Q: What does r2SCAN+rVV10 give for the (102) surface of TlCuTe (P21/m)?
A: The surface formation energy is 0.31 J/m².

Q: What does r2SCAN meta-GGA give for the (102) face of Fe1 Ge1 Mn2 N1 (P4/mmm) (remark: perhaps lowered by a distortion)?
A: The surface formation energy is 1.31 J/m².

Q: What does r2SCAN+rVV10 give for the (10-14) surface of MgZrO3 (R-3)?
A: The surface formation energy is 1.31 J/m².

Task: estimate the r2SCAN meta-GGA result for the (310) surface of columbite-type MgV2O6 (Pbcn).
Answer: surface formation energy 0.68 J/m²

Task: estimate the DFT-LDA result for the (201) face of cobalt nickel silicide CoNiSi4 (P4/mmm) (no spin).
Answer: surface formation energy 1.84 J/m²

Q: What does r2SCAN meta-GGA give for the (101) surface of NbFeP (Pnma) (no spin)?
A: The surface formation energy is 2.63 J/m².

Q: What does r2SCAN meta-GGA give for the (13-41) face of barium ruthenium oxide Ba4RuO6 (R-3c) (remark: may be polar)?
A: The surface formation energy is 0.83 J/m².

Q: What does r2SCAN meta-GGA give for the (001) face of tantalum vanadium carbide Ta2V3C4 (C2/m)?
A: The surface formation energy is 2.54 J/m².

Task: estimate the r2SCAN+rVV10 result for the (031) surface of Cu2MgO3 (Pmmn).
Answer: surface formation energy 1.34 J/m²

Q: What does r2SCAN meta-GGA give for the (140) face of calcium platinum phosphide Ca2Pt8P (Amm2)?
A: The surface formation energy is 1.53 J/m².

Task: estimate the r2SCAN meta-GGA result for the (211) face of praseodymium europium ruthenium hydride PrEuRuH6 (F-43m).
Answer: surface formation energy 0.91 J/m²

Q: What does r2SCAN meta-GGA give for the (120) face of intermetallic MgAgAl (Amm2)?
A: The surface formation energy is 1.02 J/m².

Task: estimate the r2SCAN meta-GGA result for the (310) face of copper iridium oxide Cu3Ir4O12 (Im-3).
Answer: surface formation energy 1.32 J/m²

Q: What does r2SCAN+rVV10 give for the (110) face of Cd1 Si1 Te4 Tl2 (I-42m) (remark: may be polar)?
A: The surface formation energy is 0.58 J/m².

Q: What does r2SCAN+rVV10 give for the (321) face of hafnium aluminum phosphide Hf4AlP (I422)?
A: The surface formation energy is 2.53 J/m².

Task: estimate the r2SCAN meta-GGA result for the (0001) surface of Rb2In4O7 (P-31m).
Answer: surface formation energy 0.88 J/m²